According to DFT (PBEsol), a neutral vacant W site (site 5 of 6) in ordered Hf$_{0.5}$Ti$_{0.5}$W$_{7}$ [Cmmm, no. 65] (vs. pure elements, 32 atoms/cell) has a formation enthalpy of 4.67 eV. According to PET-OMat-S (machine-learned potential), the (010) surface of MgCu2O3 [Pmmn] (4.7 Å film) has a specific surface energy of 1.36 J m⁻². According to BEEF-vdW, the (10$\bar{1}$0) facet of ScRu$_{3}$Sn$_{2}$ [P$\bar{3}$m1, no. 164] (d$_{slab}$ = 11.7 Å) has an average DOS within approximately ±0.2 eV of the Fermi level of 0.602 states/eV per atom. At the DFT (PBEsol) level, a (100) film of Rb$_{3}$NiO$_{2}$ (thickness ≈ 9 Å, Cs substituted for the outermost Rb) shows a net spin moment of 0.17 μB per atom.